We ran PBEsol on As1 C1 Nb1 Ti1 (P6̄m2, hexagonal) (remark: without LO-TO splitting) and found that its top zone-centre optical mode is 607 cm⁻¹.

When InGaSe2 (P3m1) (+1.5% shear strain between [11-20] and [0001]) is calculated with rVV10 (remark: without LO-TO splitting), the top zone-centre optical mode is 249 cm⁻¹.

We ran r2SCAN on ordered Mg₀.₅Cd₀.₅Te (I4̄2d, tetragonal) (remark: without LO-TO splitting) and found that its top zone-centre optical mode is 258 cm⁻¹.

We ran PBEsol on Mo1 Nb1 (Imma, orthorhombic) (remark: without LO-TO splitting) and found that its top zone-centre optical mode is 256 cm⁻¹.

We ran PBEsol on SrCaNI (P-3m1) (remark: without LO-TO splitting) and found that its top zone-centre optical mode is 439 cm⁻¹.

We ran PET-MAD-S 1.6 (machine-learned potential) on Mg1 Pb2 S1 Se2 (Cmc2₁, orthorhombic) (in the MgHg₂SSe₂ lattice) (remark: without LO-TO splitting) and found that its top zone-centre optical mode is 441 cm⁻¹.

We ran PBEsol on Bi2 Ni1 (C2/m, monoclinic) (pressurized to 1.5 GPa) (remark: without LO-TO splitting) and found that its top zone-centre optical mode is 221 cm⁻¹.

We ran PET-OMat-S (machine-learned potential) on Au1 Cu4 Sn1 (F4̄3m, cubic) (remark: without LO-TO splitting) and found that its top zone-centre optical mode is 300 cm⁻¹.